Simulation summary

At the binary-encounter-Bethe (BEB) theory on Hartree-Fock orbitals with an ωB97M-V threshold level, gaseous Ru(OMe)2 (name: dimethoxoruthenium) (remark: not checked against measurements; Hartree-Fock's electronic state may differ from DFT's) shows an electron-impact ionization rate coefficient (Maxwellian electrons, kT = 2 eV) of 3e-16 m³/s, an electron-impact ionization rate coefficient (Maxwellian electrons, kT = 3 eV) of 2.4e-15 m³/s, an electron-impact ionization rate coefficient (Maxwellian electrons, kT = 5 eV) of 1.6e-14 m³/s and an electron-impact ionization rate coefficient (Maxwellian electrons, kT = 10 eV) of 8.5e-14 m³/s.
According to binary-encounter-Bethe (BEB) theory on Hartree-Fock orbitals with an ωB97M-V threshold, gaseous Ti(iPr)Cl3 (name: trichloro(isopropyl)titanium) (remark: not checked against measurements; Hartree-Fock's electronic state may differ from DFT's) has an electron-impact ionization rate coefficient (Maxwellian electrons, kT = 2 eV) of 2.8e-16 m³/s, an electron-impact ionization rate coefficient (Maxwellian electrons, kT = 3 eV) of 2.8e-15 m³/s, an electron-impact ionization rate coefficient (Maxwellian electrons, kT = 5 eV) of 2.2e-14 m³/s and an electron-impact ionization rate coefficient (Maxwellian electrons, kT = 10 eV) of 1.3e-13 m³/s.
According to binary-encounter-Bethe (BEB) theory on Hartree-Fock orbitals with an ωB97M-V threshold, gaseous MoH2F (name: fluorodihydridomolybdenum) (remark: not checked against measurements; Hartree-Fock's electronic state may differ from DFT's) has an electron-impact ionization rate coefficient (Maxwellian electrons, kT = 2 eV) of 1.7e-16 m³/s, an electron-impact ionization rate coefficient (Maxwellian electrons, kT = 3 eV) of 1.4e-15 m³/s, an electron-impact ionization rate coefficient (Maxwellian electrons, kT = 5 eV) of 8.9e-15 m³/s and an electron-impact ionization rate coefficient (Maxwellian electrons, kT = 10 eV) of 4.6e-14 m³/s.
At the binary-encounter-Bethe (BEB) theory on Hartree-Fock orbitals with an ωB97M-V threshold level, gaseous Hf(OH)2 (name: dihydroxohafnium) (remark: not checked against measurements; Hartree-Fock's electronic state may differ from DFT's) shows an electron-impact ionization rate coefficient (Maxwellian electrons, kT = 2 eV) of 1.3e-15 m³/s, an electron-impact ionization rate coefficient (Maxwellian electrons, kT = 3 eV) of 5.7e-15 m³/s, an electron-impact ionization rate coefficient (Maxwellian electrons, kT = 5 eV) of 2.2e-14 m³/s and an electron-impact ionization rate coefficient (Maxwellian electrons, kT = 10 eV) of 8e-14 m³/s.
At the binary-encounter-Bethe (BEB) theory on Hartree-Fock orbitals with an ωB97M-V threshold level, gaseous SiOF (name: fluorooxosilicon) (remark: not checked against measurements) shows an electron-impact ionization rate coefficient (Maxwellian electrons, kT = 2 eV) of 5.5e-17 m³/s, an electron-impact ionization rate coefficient (Maxwellian electrons, kT = 3 eV) of 5.7e-16 m³/s, an electron-impact ionization rate coefficient (Maxwellian electrons, kT = 5 eV) of 4.5e-15 m³/s and an electron-impact ionization rate coefficient (Maxwellian electrons, kT = 10 eV) of 2.7e-14 m³/s.
At the binary-encounter-Bethe (BEB) theory on Hartree-Fock orbitals with an ωB97M-V threshold level, gaseous PI2 (name: phosphorus diiodide) (remark: not checked against measurements) shows an electron-impact ionization rate coefficient (Maxwellian electrons, kT = 2 eV) of 8.2e-16 m³/s, an electron-impact ionization rate coefficient (Maxwellian electrons, kT = 3 eV) of 5.6e-15 m³/s, an electron-impact ionization rate coefficient (Maxwellian electrons, kT = 5 eV) of 3e-14 m³/s and an electron-impact ionization rate coefficient (Maxwellian electrons, kT = 10 eV) of 1.3e-13 m³/s.
At the binary-encounter-Bethe (BEB) theory on Hartree-Fock orbitals with an ωB97M-V threshold level, gaseous Mo(MeCp)(CO) (name: carbonyl(methylcyclopentadienyl)molybdenum) (remark: not checked against measurements; Hartree-Fock's electronic state may differ from DFT's; a ground state's spin is unsure) shows an electron-impact ionization rate coefficient (Maxwellian electrons, kT = 2 eV) of 1.7e-15 m³/s, an electron-impact ionization rate coefficient (Maxwellian electrons, kT = 3 eV) of 8.6e-15 m³/s, an electron-impact ionization rate coefficient (Maxwellian electrons, kT = 5 eV) of 4e-14 m³/s and an electron-impact ionization rate coefficient (Maxwellian electrons, kT = 10 eV) of 1.7e-13 m³/s.
According to binary-encounter-Bethe (BEB) theory on Hartree-Fock orbitals with an ωB97M-V threshold, gaseous Bi(NH2)2 (name: diamidobismuth) (remark: not checked against measurements) has an electron-impact ionization rate coefficient (Maxwellian electrons, kT = 2 eV) of 8.8e-16 m³/s, an electron-impact ionization rate coefficient (Maxwellian electrons, kT = 3 eV) of 4.5e-15 m³/s, an electron-impact ionization rate coefficient (Maxwellian electrons, kT = 5 eV) of 2.1e-14 m³/s and an electron-impact ionization rate coefficient (Maxwellian electrons, kT = 10 eV) of 8.5e-14 m³/s.
At the binary-encounter-Bethe (BEB) theory on Hartree-Fock orbitals with an ωB97M-V threshold level, gaseous Si(OH)3 (name: trihydroxosilicon) (remark: not checked against measurements) shows an electron-impact ionization rate coefficient (Maxwellian electrons, kT = 2 eV) of 2.4e-16 m³/s, an electron-impact ionization rate coefficient (Maxwellian electrons, kT = 3 eV) of 1.5e-15 m³/s, an electron-impact ionization rate coefficient (Maxwellian electrons, kT = 5 eV) of 8.6e-15 m³/s and an electron-impact ionization rate coefficient (Maxwellian electrons, kT = 10 eV) of 4.6e-14 m³/s.
According to binary-encounter-Bethe (BEB) theory on Hartree-Fock orbitals with an ωB97M-V threshold, gaseous COBr2 (name: carbonyl bromide) (remark: not checked against measurements) has an electron-impact ionization rate coefficient (Maxwellian electrons, kT = 2 eV) of 1.8e-16 m³/s, an electron-impact ionization rate coefficient (Maxwellian electrons, kT = 3 eV) of 1.7e-15 m³/s, an electron-impact ionization rate coefficient (Maxwellian electrons, kT = 5 eV) of 1.2e-14 m³/s and an electron-impact ionization rate coefficient (Maxwellian electrons, kT = 10 eV) of 6.8e-14 m³/s.
According to binary-encounter-Bethe (BEB) theory on Hartree-Fock orbitals with an ωB97M-V threshold, gaseous NH2Cl (name: chloroamine) (remark: not checked against measurements) has an electron-impact ionization rate coefficient (Maxwellian electrons, kT = 2 eV) of 1.2e-16 m³/s, an electron-impact ionization rate coefficient (Maxwellian electrons, kT = 3 eV) of 1.1e-15 m³/s, an electron-impact ionization rate coefficient (Maxwellian electrons, kT = 5 eV) of 7.2e-15 m³/s and an electron-impact ionization rate coefficient (Maxwellian electrons, kT = 10 eV) of 3.9e-14 m³/s.
At the binary-encounter-Bethe (BEB) theory on Hartree-Fock orbitals with an ωB97M-V threshold level, gaseous SnH3(NEt2) (name: (diethylamido)trihydridotin) (remark: not checked against measurements) shows an electron-impact ionization rate coefficient (Maxwellian electrons, kT = 2 eV) of 6e-16 m³/s, an electron-impact ionization rate coefficient (Maxwellian electrons, kT = 3 eV) of 4.1e-15 m³/s, an electron-impact ionization rate coefficient (Maxwellian electrons, kT = 5 eV) of 2.5e-14 m³/s and an electron-impact ionization rate coefficient (Maxwellian electrons, kT = 10 eV) of 1.3e-13 m³/s.
At the binary-encounter-Bethe (BEB) theory on Hartree-Fock orbitals with an ωB97M-V threshold level, gaseous MoO2Br2 (name: dibromodioxomolybdenum) (remark: not checked against measurements; Hartree-Fock's electronic state may differ from DFT's) shows an electron-impact ionization rate coefficient (Maxwellian electrons, kT = 2 eV) of 1.7e-16 m³/s, an electron-impact ionization rate coefficient (Maxwellian electrons, kT = 3 eV) of 1.8e-15 m³/s, an electron-impact ionization rate coefficient (Maxwellian electrons, kT = 5 eV) of 1.4e-14 m³/s and an electron-impact ionization rate coefficient (Maxwellian electrons, kT = 10 eV) of 8.2e-14 m³/s.
According to binary-encounter-Bethe (BEB) theory on Hartree-Fock orbitals with an ωB97M-V threshold, gaseous BBr2(SH) (name: dibromo(sulfanyl)borane) (remark: not checked against measurements) has an electron-impact ionization rate coefficient (Maxwellian electrons, kT = 2 eV) of 3.2e-16 m³/s, an electron-impact ionization rate coefficient (Maxwellian electrons, kT = 3 eV) of 2.9e-15 m³/s, an electron-impact ionization rate coefficient (Maxwellian electrons, kT = 5 eV) of 1.9e-14 m³/s and an electron-impact ionization rate coefficient (Maxwellian electrons, kT = 10 eV) of 9.8e-14 m³/s.
At the binary-encounter-Bethe (BEB) theory on Hartree-Fock orbitals with an ωB97M-V threshold level, gaseous pyrrole (remark: not checked against measurements) shows an electron-impact ionization rate coefficient (Maxwellian electrons, kT = 2 eV) of 5.6e-16 m³/s, an electron-impact ionization rate coefficient (Maxwellian electrons, kT = 3 eV) of 3.4e-15 m³/s, an electron-impact ionization rate coefficient (Maxwellian electrons, kT = 5 eV) of 1.7e-14 m³/s and an electron-impact ionization rate coefficient (Maxwellian electrons, kT = 10 eV) of 7.9e-14 m³/s.
According to binary-encounter-Bethe (BEB) theory on Hartree-Fock orbitals with an ωB97M-V threshold, gaseous AlMe(NH2)2 (name: diamido(methyl)aluminium) (remark: not checked against measurements) has an electron-impact ionization rate coefficient (Maxwellian electrons, kT = 2 eV) of 3e-16 m³/s, an electron-impact ionization rate coefficient (Maxwellian electrons, kT = 3 eV) of 2.4e-15 m³/s, an electron-impact ionization rate coefficient (Maxwellian electrons, kT = 5 eV) of 1.5e-14 m³/s and an electron-impact ionization rate coefficient (Maxwellian electrons, kT = 10 eV) of 7.8e-14 m³/s.
According to binary-encounter-Bethe (BEB) theory on Hartree-Fock orbitals with an ωB97M-V threshold, gaseous C(OH) (name: hydroxocarbon) (remark: not checked against measurements) has an electron-impact ionization rate coefficient (Maxwellian electrons, kT = 2 eV) of 1.4e-16 m³/s, an electron-impact ionization rate coefficient (Maxwellian electrons, kT = 3 eV) of 8.8e-16 m³/s, an electron-impact ionization rate coefficient (Maxwellian electrons, kT = 5 eV) of 4.8e-15 m³/s and an electron-impact ionization rate coefficient (Maxwellian electrons, kT = 10 eV) of 2.3e-14 m³/s.
At the binary-encounter-Bethe (BEB) theory on Hartree-Fock orbitals with an ωB97M-V threshold level, gaseous BH3(PH3) (name: trihydrido(phosphine)boron) (remark: not checked against measurements) shows an electron-impact ionization rate coefficient (Maxwellian electrons, kT = 2 eV) of 2.1e-16 m³/s, an electron-impact ionization rate coefficient (Maxwellian electrons, kT = 3 eV) of 1.9e-15 m³/s, an electron-impact ionization rate coefficient (Maxwellian electrons, kT = 5 eV) of 1.2e-14 m³/s and an electron-impact ionization rate coefficient (Maxwellian electrons, kT = 10 eV) of 6.3e-14 m³/s.
According to binary-encounter-Bethe (BEB) theory on Hartree-Fock orbitals with an ωB97M-V threshold, gaseous Mo(NtBu)2(OH)2 (name: bis(tert-butylimido)dihydroxomolybdenum) (remark: not checked against measurements; Hartree-Fock's electronic state may differ from DFT's) has an electron-impact ionization rate coefficient (Maxwellian electrons, kT = 2 eV) of 5.6e-16 m³/s, an electron-impact ionization rate coefficient (Maxwellian electrons, kT = 3 eV) of 4.8e-15 m³/s, an electron-impact ionization rate coefficient (Maxwellian electrons, kT = 5 eV) of 3.4e-14 m³/s and an electron-impact ionization rate coefficient (Maxwellian electrons, kT = 10 eV) of 1.9e-13 m³/s.
At the binary-encounter-Bethe (BEB) theory on Hartree-Fock orbitals with an ωB97M-V threshold level, gaseous RhCp (name: (cyclopentadienyl)rhodium) (remark: not checked against measurements; Hartree-Fock's electronic state may differ from DFT's) shows an electron-impact ionization rate coefficient (Maxwellian electrons, kT = 2 eV) of 1.5e-15 m³/s, an electron-impact ionization rate coefficient (Maxwellian electrons, kT = 3 eV) of 7.4e-15 m³/s, an electron-impact ionization rate coefficient (Maxwellian electrons, kT = 5 eV) of 3.4e-14 m³/s and an electron-impact ionization rate coefficient (Maxwellian electrons, kT = 10 eV) of 1.4e-13 m³/s.
According to binary-encounter-Bethe (BEB) theory on Hartree-Fock orbitals with an ωB97M-V threshold, gaseous Co(C2H4) (name: (ethylene)cobalt) (remark: not checked against measurements; its ionization threshold is unsure; Hartree-Fock's electronic state may differ from DFT's; a ground state's spin is unsure; spin-contaminated) has an electron-impact ionization rate coefficient (Maxwellian electrons, kT = 2 eV) of 1.8e-15 m³/s, an electron-impact ionization rate coefficient (Maxwellian electrons, kT = 3 eV) of 6.9e-15 m³/s, an electron-impact ionization rate coefficient (Maxwellian electrons, kT = 5 eV) of 2.5e-14 m³/s and an electron-impact ionization rate coefficient (Maxwellian electrons, kT = 10 eV) of 8.5e-14 m³/s.
At the binary-encounter-Bethe (BEB) theory on Hartree-Fock orbitals with an ωB97M-V threshold level, gaseous SnCl2(OiPr) (name: dichloro(isopropoxo)tin) (remark: not checked against measurements) shows an electron-impact ionization rate coefficient (Maxwellian electrons, kT = 2 eV) of 3e-16 m³/s, an electron-impact ionization rate coefficient (Maxwellian electrons, kT = 3 eV) of 2.8e-15 m³/s, an electron-impact ionization rate coefficient (Maxwellian electrons, kT = 5 eV) of 2.1e-14 m³/s and an electron-impact ionization rate coefficient (Maxwellian electrons, kT = 10 eV) of 1.2e-13 m³/s.
At the binary-encounter-Bethe (BEB) theory on Hartree-Fock orbitals with an ωB97M-V threshold level, gaseous SiI3 (name: triiodosilyl radical) (remark: not checked against measurements) shows an electron-impact ionization rate coefficient (Maxwellian electrons, kT = 2 eV) of 1e-15 m³/s, an electron-impact ionization rate coefficient (Maxwellian electrons, kT = 3 eV) of 7.1e-15 m³/s, an electron-impact ionization rate coefficient (Maxwellian electrons, kT = 5 eV) of 3.9e-14 m³/s and an electron-impact ionization rate coefficient (Maxwellian electrons, kT = 10 eV) of 1.7e-13 m³/s.
According to binary-encounter-Bethe (BEB) theory on Hartree-Fock orbitals with an ωB97M-V threshold, gaseous GeH3(NHtBu) (name: (tert-butylamino)germane) (remark: not checked against measurements) has an electron-impact ionization rate coefficient (Maxwellian electrons, kT = 2 eV) of 4e-16 m³/s, an electron-impact ionization rate coefficient (Maxwellian electrons, kT = 3 eV) of 3.1e-15 m³/s, an electron-impact ionization rate coefficient (Maxwellian electrons, kT = 5 eV) of 2.1e-14 m³/s and an electron-impact ionization rate coefficient (Maxwellian electrons, kT = 10 eV) of 1.1e-13 m³/s.